Calculated properties

Calculations on a two-dimensional crystal of CdSnI4 (in the unit cell of PbSnI4) with DFT (PBE) yield an E_vac − E_CBM of 4.10 eV.